Simulation summary

r2SCAN+rVV10 on rev-vdW-DF2 geometries gives an ordered monolayer of the carboxylic acid C5H10O2 (R-COOH → RCOO* + ½ H2, R = butyl) on bare Ni(111) surface (1-molecule cell, 4.81 molecules/nm²) (remark: not checked against measurements; uncertain by about 0.2 μB) a m_spin(coated FM slab) − m_spin(uncoated FM slab) of 0.0 μB per molecule.